InGaPSb [Pmm2] by vdW-DF2 → minimum optical phonon frequency ω_min at the Γ point (imaginary modes negative) 24.51 cm⁻¹
MgZrAuAg [F-43m] by PET-OMAD-S (machine-learned potential) → polycrystalline P-wave velocity 4.013 km/s, polycrystalline transverse sound velocity 1.901 km/s, Debye temperature ΘD from the average sound velocity 241.6 K
MgZn3S4 [P-43m] by DFT (PBEsol) → mean atomic volume 20 Å3/atom
TiSnPtSe6 [Cm] by HSE06+D3(BJ) → formation energy -0.7 eV atom⁻¹
VZn3 [Pm-3m] by vdW-DF-cx → average DOS within approximately ±0.2 eV of the Fermi level 0.477 states/eV per atom, mean Fermi velocity ⟨vF⟩ 3.720 10⁵ m/s
LaHS2 [P21/m], -3% uniaxial strain along [100] by DFT (PBEsol) → mean atomic volume 21 Å3/atom
ZrNbS3Te [P3m1] by r²SCAN+rVV10+SOC → calculated bandgap 0.0 eV
GaAl4P5 [I-4] by r2SCAN meta-GGA → density 2.693 g/cm^3, ⟨dNN⟩ 2.370 Å, unit-cell parameter a 8.655 Å, cell length c 5.474 Å, ⟨d⟩ from the P site to its 4 NNs 2.370 Å
ZnTl2SiP4 [I-42m] by rev-vdW-DF2 (remark: without LO-TO splitting) → highest-frequency Γ mode without LO–TO splitting 427 cm⁻¹
Ca3N2 [P-3m1], (10-10) biaxial strain, ε = -2.4% by r2SCAN meta-GGA → calculated lowest direct band-gap energy E_dir 2.625 eV [experiment: unstrained Ca3N2 (α, anti-bixbyite, Ia-3): band gap = 1.55 eV]
Ca2Rh3Ni [R-3m], +2% uniaxial strain along [1-100] by PET-OMat-S (machine-learned potential) (remark: without LO-TO splitting) → highest-frequency Γ mode without LO–TO splitting 248 cm⁻¹
RbKCa2As2 [P4mm] by HSE06 hybrid DFT → calculated lowest direct band-gap energy E_dir 2.193 eV
MgGeSbAsO8 [Cm] by DFT (PBEsol) → mean atomic volume 12 Å3/atom
Cs2SCl4IBr [I4mm] by HSE06 hybrid DFT → calculated lowest direct band-gap energy E_dir 2.397 eV
Ta2NbV2N5 [P3m1] by r²SCAN+SOC → mean atomic volume 10 Å3/atom
Sr2ZnAl6 [C2/m] by PET-MAD-S 1.6 (machine-learned potential) → formation energy -0.2 eV atom⁻¹